* Al2Se2S (space group Cm): PBEsol+D3 (remark: doubtful: it includes the strain energy of another functional's geometry) energy of mixing from Al2Se3 and Al2S3 in the P3m1 structure 5.808 meV/atom